At the LDA level, a CuInP2S6-type monolayer of CuLaP2Se6 (in a form with the mobile ion in the middle plane, moved towards the other metal, on the polar form's lattice) (remark: not checked against measurements) shows an energy difference from the polar phase of 135.45 meV per 10-atom cell.

At the r2SCAN+rVV10 level, monolayer CuSbP2S6 in the CuInP2S6 structure (antipolar arrangement with alternate cell rows inverted, constrained to the polar-phase lattice) (remark: not checked against measurements) shows an energy difference from the polar phase of -3.3 meV per 10-atom cell.

At the GGA-PBEsol level, a CuInP2S6-type monolayer of CuBiP2S6 (in a form with no polar shift, on the polar form's lattice) (remark: not checked against measurements) shows an energy difference from the polar phase of 207.43 meV per 10-atom cell.